DFT-LDA gives LaMoO4 in I41/amd a net magnetization of 0.13 μB/atom.
B1WC gives a neutral Ni vacancy in Na2NiVF7 in No. 74 (44 atoms/cell) (remark: not the ground state; doubtful) a computed maximum bandgap in the neighbourhood of the Fermi energy of 0.570 eV.